With DFT-r2SCAN, we obtain for Ba2 Cu1 O6 Ru1 [P4/mmm, tetragonal] a density of 6.77 g/cm³, an energy above competing phases of 68 meV/atom, a cohesive energy of 4.98 eV/atom and a states at Fermi level of 0.48 per eV per atom.
With DFT-r2SCAN, we obtain for Al4Si2C5 [P21/c] a formation energy of -0.2 eV per atom.
With DFT-HSE06, we obtain for Ga1 O4 Sc1 Zn1 [P2/m, monoclinic] a calculated least direct gap of 4.34 eV.
Calculations on CsTa6Te12 [P-1] with r2SCAN+rVV10 yield an energy above competing phases of 33 meV/atom and a states at Fermi level of 0.25 per eV per atom.
With DFT-r2SCAN, we obtain for Ni2 Pt3 Ta4 [Immm, orthorhombic] a density of 17.39 g/cm³, an energy above competing phases of 63 meV/atom, a cohesive energy of 6.97 eV/atom and a states at Fermi level of 0.60 per eV per atom.
Calculations on Co3 Ni1 Pt5 [C2, monoclinic] with DFT-r2SCAN yield a calculated band gap of 0.0 eV.
With r2SCAN+rVV10, we obtain for ScRu2Si2 [I4/mmm] a bulk modulus of 179 GPa.
Calculations on C8 Hf13 P3 S3 [P3m1, trigonal] with DFT-r2SCAN yield a formation energy of -1.3 eV per atom.
Calculations on Pd1 Si9 [R3̄m, rhombohedral] (spin polarisation off) with DFT-r2SCAN yield a formation energy of 0.0 eV per atom.
With DFT-HSE06, we obtain for Bi1 O5 Tc1 [P1̄, triclinic] a calculated band gap of 2.7 eV.
Calculations on F6 H3 Ir1 [Im3̄, cubic] with r2SCAN+rVV10 yield a density of 3.82 g/cm³, an energy above competing phases of 91 meV/atom and a cohesive energy of 3.53 eV/atom.
Calculations on Na2BiNbO6 [P21/c] with DFT-r2SCAN yield a volume of 12 Å³ per atom.
Calculations on Ga2 N7 P3 [P2₁2₁2, orthorhombic] with DFT-r2SCAN yield a volume of 11 Å³ per atom.
With DFT-HSE06, we obtain for Pd1 S1 Sn1 [Pca2₁, orthorhombic] a calculated least direct gap of 0.61 eV and a calculated band gap with spin-orbit coupling of 0.37 eV.
Calculations on Bi2 Ca3 Pd15 [P6̄m2, hexagonal] with DFT-r2SCAN yield a formation energy of -0.4 eV per atom.
With the study of doping limits (r2SCAN, against HSE06's band edges), we obtain for Ga1 In1 N2 [P4̄m2, tetragonal] a n-type doping limit below the conduction-band bottom of -2.36 eV.
Calculations on Al2 Au2 Th1 (112) [P4/nmm, tetragonal] with RPBE yield an adsorption energy of N by RPBE of -1.55 eV.
Calculations on Lu5 O18 Pb1 Y6 [P1, triclinic] with DFT-r2SCAN yield a bulk modulus of 141 GPa.
Calculations on Gd7 O32 Si1 Ti1 V7 (110) [Fmm2, orthorhombic] with DFT-r2SCAN yield a surface energy of 1.5 J/m².
Calculations on Ag31(TeI)(SO4)8Te7 [P1] with r2SCANh yield a formation energy of -0.8 eV per atom.
With r2SCAN+rVV10, we obtain for K2 Te2 Zn1 [Ibam, orthorhombic] a net magnetic moment of 0.0 μB per atom.
With DFT-r2SCAN, we obtain for Cl2 Cs1 Cu1 [I4/mcm, tetragonal] a bulk modulus of 13 GPa.
Calculations on bismuth trioxide (Bi₂O₃) [P4/nmm, tetragonal] with HSE06+D3 yield a formation energy of -1.1 eV per atom. Experiment gives Bi2O3 (P21/c) a formation enthalpy of -573.9 kJ/mol.
With r2SCAN+rVV10, we obtain for Al1 Ba3 F1 H1 N1 O3 [Cmce, orthorhombic] a density of 5.60 g/cm³, an energy above competing phases of -14 meV/atom and a cohesive energy of 5.38 eV/atom.
With DFT-HSE06, we obtain for cadmium hafnate (CdHfO₃) [R3̄, rhombohedral] a formation energy of -2.6 eV per atom.
Calculations on La2 Mn3 O9 [P3̄c1, trigonal] with DFT-r2SCAN yield a bulk modulus of 199 GPa.
With r2SCAN+rVV10, we obtain for Al3 As1 Se3 [Cmc2₁, orthorhombic] a bulk modulus of 49 GPa.
With r2SCAN+rVV10, against HSE06's band edges, we obtain for interstitial H in Cs2Rb2PdTe2Cl2 [Cmcm] a defect's deepest level, from the nearer band edge of 0.45 eV, a defect's donor level, below the conduction-band bottom of 0.67 eV, a defect's acceptor level, above the valence-band top of 0.79 eV and a formation energy of interstitial H⁺ at the valence-band top of 1.22 eV.
Calculations on Ga1 Gd3 O1 (110) [Pm3̄m, cubic] with DFT-r2SCAN yield a surface energy of 1.1 J/m².
Calculations on Pd3 Rb2 Se4 [Fmmm, orthorhombic] with DFT-HSE06 yield a calculated least direct gap of 1.88 eV and a calculated band gap with spin-orbit coupling of 1.61 eV.
With DFT-r2SCAN, we obtain for Ba2 Ca1 H2 O4 Zr1 [P4/mbm, tetragonal] a net magnetic moment of 0.0 μB per atom.
With PBE0, we obtain for Ca5 O8 Sc2 [C2/m, monoclinic] a calculated least direct gap of 6.32 eV, a density of 3.38 g/cm³ and an energy above competing phases of 33 meV/atom.